Computed values

Q: What does r2SCAN give for a (112̄0) slab of PdAg₃ [P6̄m2, no. 187] (8.4 Å slab)?
A: The surface energy γ is 1.23 J/m2.

Task: estimate the PBEsol result for a (0 0 1) slab of InTaS₂Se₂ [P2₁/c, no. 14] (6.3 Å slab).
Answer: surface energy γ 0.31 J/m2